According to r²SCAN, MnPdSi (#62) has a heat of formation of -0.52 eV atom⁻¹.
At the r2SCAN+rVV10 level, Au2HfS3 (#2) shows a heat of formation of -0.89 eV atom⁻¹.
At the r²SCAN level, CuTe2Cl (#14) shows a D_calc of 5.12 g/cm3, an energy relative to competing phases of -47 meV per atom and a cohesive energy E_c of 2.79 eV atom⁻¹.
According to r2SCAN+U+rVV10, FeNbO2F4 (#14) has a magnetic moment per atom of 0.00 Bohr magnetons per atom.
According to r2SCAN+U, GeVF5 (#15) has a V/N of 14.1 Å3/atom.
According to r²SCAN, Co2TiS4 (#164) has a heat of formation of -0.83 eV atom⁻¹.
At the HSE06 level, MgMo2O7 (magnesium dimolybdate) (#148) shows a computed smallest direct gap of 5.46 eV.
According to r2SCAN+U, SrLaCoSbO6 (#146) has a heat of formation of -2.56 eV atom⁻¹.
According to r²SCAN, HfCrSn2 (#71) (remark: the magnetic order is undecided) has a largest site-resolved magnetic moment of 2.89 μB, a spontaneous magnetization of 0.17 T and a spin polarization ratio at the Fermi energy (absolute value) of 23 %.
According to HSE06, CaMg2I6 (P-31m) has a computed electronic band gap of 4.03 eV.
At the r2SCAN+rVV10 level, Al2TiS4 (#62) shows a heat of formation of -1.31 eV atom⁻¹.
At the r2SCAN+rVV10 level, ZnRh2SiS6 (C2/m) shows a magnetic moment per atom of 0.00 Bohr magnetons per atom.
At the r²SCAN level, La6VN (#2) (remark: the magnetic order is undecided) shows a magnetic moment per atom of 0.24 Bohr magnetons per atom.
According to PBEsol, the (121) face of Na2FeN2 (#72) has a work function of 2.11 eV.
According to r²SCAN, LuOsPd (#1) has a heat of formation of -0.60 eV atom⁻¹.
According to r2SCAN+rVV10, Zn3SnSe5 (#160) has a magnetic moment per atom of 0.00 Bohr magnetons per atom.
According to r2SCAN+rVV10, TiMnRuGa (F-43m) has a D_calc of 8.21 g/cm3, an energy relative to competing phases of 49 meV per atom, a cohesive energy E_c of 5.03 eV atom⁻¹ and a density of states at the Fermi level of 0.46 per eV per atom.
At the r²SCAN level, Gd2MgO4 (#64) shows a magnetic moment per atom of 0.00 Bohr magnetons per atom.
At the r2SCAN+rVV10 level, Sc2SbTe3 (#11) shows a computed electronic band gap of 0.00 eV.
At the r2SCAN+U level, CrGeMoO6 (#113) shows a V/N of 10.2 Å3/atom.
According to r²SCAN, YVCo3 (P4/nmm) has a heat of formation of -0.05 eV atom⁻¹.
At the DD-r2SCANH with spin-orbit coupling level, Ba2RhNbO6 (#225) shows a minimum direct energy gap less the fundamental gap with the dielectric-dependent hybrid DD-r²SCANH of 0.00 eV.
At the r²SCAN level, Nd4Al2O9 (#14) shows a D_calc of 5.68 g/cm3 and an energy relative to competing phases of 23 meV per atom.
At the r²SCAN level, Au2GaSi2 (#11) (spin-paired calculation) shows a V/N of 19.1 Å3/atom.